Computed values

formula  space group  system  functional  maximum eigenvalue of the atom's 3×3 on-site Hessian block (all other atoms frozen) [eV/Å²]  self-force constant along the middle principal axis with the rest of the lattice frozen [eV/Å²]  lowest eigenvalue of the single-atom Hessian (all other atoms frozen) [eV/Å²]  ΔZPE (H − D, harmonic approximation) [meV]
monoclinic O2Zr  P21/c  Si_Zr–H_i pair, charge +1, C1 symmetry, atom: the defect's H, with 1 O as neighbours  r2SCAN  37.2  4.14  2.35  89